r²SCAN+rVV10 run on bare bixbyite In2O3(111), top In atom (originally bonded to 5 O) carrying 3 CH3COO (the surface has 3 H on its O atoms), 1.78 nm² cell (remark: a state may be metastable) finished: Bader charge of the In atom = 2.00 e, total Bader charge of the ligands = -2.17 e, outward displacement of the In atom = 1.40 Å, length of the In atom's shortest bond to the surface = 2.05 Å, number of the In atom's remaining bonds to the surface = 2
r²SCAN+rVV10 run on InF₃(011̄2), top In atom (originally bonded to 6 F) carrying 3 hfac (the surface has 3 F fewer), 1.17 nm² cell (remark: a state may be metastable; crowded by its periodic images) finished: Bader charge of the In atom = 2.17 e, total Bader charge of the ligands = -2.11 e, outward displacement of the In atom = 1.48 Å, length of the In atom's shortest bond to the surface = 2.05 Å, number of the In atom's remaining bonds to the surface = 3